formula  case  theory  remark  result
cubic Y$_2$O$_3$  $\mathrm{Si_{Y}}$-$\mathrm{Ca_{Y}}$ pair, charge +1, C1 symmetry, local vibrational mode: the highest of 4, mainly a stretch of O-Si  HSE06 at r2SCAN's lattice  its lab check passed, but had no case like this  harmonic wavenumber 817 cm⁻¹
OH-terminated α-cristobalite SiO$_2$(101) with 4.9 single Si-OH groups per nm²  band of the Mo-O stretch of O bonded to Mo and Si (mixed with the Si-O stretch of O bonded to Mo and Si; one mode per cell) at the reacting site before the step O-MoCl4* + SiH4 → O-MoHCl3* + SiH3Cl (earlier: MoCl5 binds at O-H and loses Cl as HCl), 1.6 nm² supercell  PBEsol  such values missed their lab check in r2SCAN+rVV10  harmonic wavenumber 953 cm⁻¹
otherwise H-covered Si(110)  band of the Si-H stretch of SiH bonded to three Si (2 modes per cell) beside the reacting site before the step SiH2Cl2(g) → SiHCl2* + H* (at two bonded surface atoms (bare Si and bare Si)), 1.3 nm² cell  r2SCAN+rVV10  -  intensity-weighted mean harmonic frequency 2138 cm⁻¹; Morse-corrected vibrational frequency 2058 cm⁻¹; ν̃_harm with H replaced by ²H 1537 cm⁻¹
hexagonal GaN  $\mathrm{F_{i}}$-$\mathrm{Ca_{Ga}}$ pair, charge -1, C1 symmetry, local vibrational mode: the 3rd highest of 9, mostly of atoms other than the defect's F  r2SCAN  may lie within the host's longitudinal optical band  harmonic wavenumber 755 cm⁻¹